Calculated properties

## interstitial S in the Rh(111) subsurface, S in its lowest-energy position at depths up to 2.15 Å, 1.8 atoms nm⁻²
RPBE on rescaled rev-vdW-DF2 geometries results
remark: the same calculation in rev-vdW-DF2 missed its lab check on pure metals; a host atom moved far off its site
ΔE_abs of S vs. gas-phase H₂S − H₂ (negative = exothermic): 0.43 eV
E − E(S on surface): 2.32 eV

## interstitial S in the Ir(111) subsurface, S in its lowest-energy position at depths up to 2.15 Å, 1.7 atoms nm⁻²
RPBE on rescaled rev-vdW-DF2 geometries results
remark: the same calculation in rev-vdW-DF2 missed its lab check on pure metals; metastable, as a structure with a displaced host atom lies lower
ΔE_abs of S vs. gas-phase H₂S − H₂ (negative = exothermic): 2.26 eV
E − E(S on surface): 4.10 eV

## subsurface interstitial N under the Si-terminated hexagonal MoSi2(10-11) surface, N areal density 1.4 nm⁻², energetically preferred site between 2.15 and 4.3 Å deep
RPBE on rescaled rev-vdW-DF2 geometries results
remark: the same calculation in rev-vdW-DF2 missed its lab check on pure metals
energy of absorption per N atom from NH₃ gas with release of 3/2 H₂ gas (negative if exothermic): 3.29 eV
E − E(N on surface): 2.57 eV

## subsurface interstitial H under the Pd(100) surface, 1.6 H atoms/nm², most stable site up to 2.15 Å deep
rev-vdW-DF2 results
remark: this method missed its lab check on pure metals
reaction energy ΔE for 1/2 H₂(g) → absorbed H (ΔE < 0 exothermic): -0.10 eV
E − E(H on surface): 0.37 eV

## sulfur interstitial in the subsurface region of θ-CuAl₂(001) (Al-terminated), S areal density 1.4 nm⁻², energetically preferred site between 2.15 and 5 Å deep
rev-vdW-DF2 results
remark: this method missed its lab check on pure metals
ΔE_abs of S vs. gas-phase H₂S − H₂ (negative = exothermic): 0.73 eV
E − E(S on surface): 3.00 eV

## subsurface interstitial H under the Ni/Si-terminated NiSi(111) surface, axes b < a < c, 1.3 H atoms/nm², most stable site up to 2.15 Å deep
r²SCAN+rVV10 on rescaled rev-vdW-DF2 geometries results
remark: the same calculation in rev-vdW-DF2 missed its lab check on pure metals
reaction energy ΔE for 1/2 H₂(g) → absorbed H (ΔE < 0 exothermic): 0.66 eV
E − E(H on surface): 1.43 eV

## interstitial H atom beneath the Al₃Ta(110) surface with Al termination, H areal density 1.4 nm⁻², energetically preferred site between 2.15 and 4.3 Å deep
RPBE on rescaled rev-vdW-DF2 geometries results
remark: the same calculation in rev-vdW-DF2 missed its lab check on pure metals
reaction energy ΔE for 1/2 H₂(g) → absorbed H (ΔE < 0 exothermic): 0.63 eV
E − E(H on surface): 0.47 eV

## interstitial F atom beneath the NiSi₂(111) surface with Si termination, F areal density 2.0 nm⁻², energetically preferred site between 2.58 and 5.16 Å deep
r²SCAN+rVV10 on rescaled rev-vdW-DF2 geometries results
remark: the same calculation in rev-vdW-DF2 missed its lab check on pure metals
absorption energy E_abs of F referenced to HF(g) − 1/2 H₂(g) (negative when exothermic): 2.44 eV
E − E(F on surface): 4.15 eV

## subsurface interstitial O under the Al-terminated γ-TiAl(110) surface, indices of the four-atom cell, 1.5 O atoms/nm², most stable site up to 2.15 Å deep
RPBE on rescaled rev-vdW-DF2 geometries results
remark: the same calculation in rev-vdW-DF2 missed its lab check on pure metals
ΔE_abs of O vs. gas-phase H₂O − H₂ (negative = exothermic): -0.76 eV
E − E(O on surface): 0.72 eV

## subsurface interstitial H under the Ru/Si-terminated CsCl-type RuSi(110) surface, H areal density 1.4 nm⁻², energetically preferred site between 2.15 and 4.3 Å deep
RPBE on rescaled rev-vdW-DF2 geometries results
remark: the same calculation in rev-vdW-DF2 missed its lab check on pure metals
reaction energy ΔE for 1/2 H₂(g) → absorbed H (ΔE < 0 exothermic): 1.52 eV
E − E(H on surface): 1.62 eV

## subsurface interstitial N under the Al/Ir-terminated IrAl(110) surface, 2.0 N atoms/nm², most stable site up to 2.15 Å deep
BEEF-vdW on rescaled rev-vdW-DF2 geometries results
remark: the same calculation in rev-vdW-DF2 missed its lab check on pure metals
energy of absorption per N atom from NH₃ gas with release of 3/2 H₂ gas (negative if exothermic): 3.37 eV
E − E(N on surface): 2.15 eV

## subsurface interstitial H under the ferromagnetic Ni(111) surface, 2.1 H atoms/nm², most stable site up to 2.15 Å deep
rev-vdW-DF2 results
remark: this method missed its lab check on pure metals
reaction energy ΔE for 1/2 H₂(g) → absorbed H (ΔE < 0 exothermic): 0.15 eV
E − E(H on surface): 0.68 eV